Simulation summary

crystal & space group & case & functional & result & measured \\
\hline
ordered In$_{0.5}$Ga$_{0.5}$As$_{0.5}$P$_{0.5}$ & R3m, rhombohedral & - & AFQMC on cohesion (against r2SCAN+rVV10) & change in cohesive energy on going from DFT to auxiliary-field QMC -0.07 eV per atom & - \\
Zr$_{3}$Cr$_{2}$Ga$_{6}$ & Pmmn, orthorhombic & (101)-oriented surface & r2SCAN & surface formation energy 1.6 J m⁻² & - \\
Fe$_{3}$Co$_{4}$Ge$_{2}$ & P$\bar{3}$m1, trigonal & - & r2SCAN & largest atomic magnetic moment 3.06 μB; volume magnetization μ$_{0M}$ 1.62 T; magnitude of the spin polarisation of the Fermi-level density of states 41 %; magnetic energy difference ΔE = E$_{other}$ − E$_{FM}$ (lowest-energy other order) 104 meV per magnetic atom & - \\
Ga$_{2}$GeBi$_{2}$ & C2/m, monoclinic & - & r2SCAN+rVV10 & mass density 8.17 g/cm³; formation energy ΔE$_{cp}$ relative to the most competing phases 171 meV atom⁻¹; cohesive energy per atom 2.87 eV per atom; DOS(E$_{F}$) 0.32 per eV per atom & - \\
Te$_{2}$O$_{5}$ & P2$_{1}$, monoclinic & - & diffusion Monte Carlo on cohesion (with LDA's fixed nodes, against r2SCAN) & cohesive energy correction ΔE$_{coh}$ from diffusion quantum Monte Carlo -0.27 eV per atom & - \\
Ti3Sb & I4/mcm & - & r2SCAN & E$_{f}$ -0.4 eV per atom & - \\
stishovite (SiO2) & P42/mnm & (310) surface & r2SCAN & surface formation energy 1.7 J m⁻² & SiO2 (phase not stated): mean surface energy = 0.287 J/m² \\
Al$_{3}$VO$_{6}$ & R3, rhombohedral & - & r2SCAN+U & bulk modulus K 246 GPa & - \\